## w-BN [P63mc], (10-10) surface, 6.6 Å film
PBEsol results
mean distance to the nearest neighbour: 1.417 Å
distance between the film's outermost nuclei: 7.047 Å
shortest distance between two atoms: 1.417 Å

## NaAu₂CdGe₂(100) surface [Imm2, orthorhombic], thickness t = 4.3 Å
PBE results
mean distance to the nearest neighbour: 2.650 Å
distance between the film's outermost nuclei: 3.650 Å
shortest distance between two atoms: 2.512 Å

## Sb₄S₅Se [Cm, monoclinic], free-standing 2D crystal, 2-layer slab
PBE+D3(BJ) results
mean distance to the nearest neighbour: 2.699 Å
height between the outermost atoms: 15.81 Å
mean spacing of the layers: 9.166 Å

## indium monoarsenide, film, in (110) orientation,, t ≈ 9 Å, outermost As atoms replaced with P
PBEsol results
mean distance to the nearest neighbour: 2.562 Å
height between the outermost atoms: 6.757 Å
distance from a replaced site to the nearest atom of the rest of the film: 2.546 Å